Task: estimate the TPSS result for ordered Zn0.75Cd0.25S (space group P-43m, #215).
Answer: energy of mixing from ZnS and CdS in the F-43m structure 15.74 meV/atom